First-principles data

MgO (Fm-3m), (001) surface, 4.2 Å film by PBE+D3 -> IP 5.14 eV [experiment: MgO (Fm-3m): ionisation energy = 6.7 eV (MIES)]
lithium gallium telluride, (11-20)-oriented film, about 11 Å thick (on the ordered crystal's own axes), with S for the outermost Te by vdW-DF-C09 -> IP 5.09 eV
orthorhombic CdZn2Se3 (010) surface (Imm2, No. 44), 18.7 Å film by PBE0@PBE -> IP 6.71 eV
trigonal magnesium phosphide (11-20) surface (P-3m1, No. 164), 8.3 Å film by HSE06@PBE -> IP 4.75 eV
tetragonal SnPbS2 (110) surface (P4/mmm, No. 123), 14.6 Å film by GGA-PBE -> IP 3.55 eV
trigonal Ga3P2As (11-20) surface (P3m1, No. 156), 7.8 Å film by HSE06@PBE -> IP 5.63 eV
trigonal CdZnSSe (11-20) surface (P3m1, No. 156), 8.2 Å film by HSE06@PBE -> IP 6.51 eV
HfPtS4 (P2/m), sheet, 3 layers by optB86b-vdW (remark: doubtful: the cells may differ in a second way, such as a distortion that only some of them made, so their differences needn't come from the stated change) -> IP 6.16 eV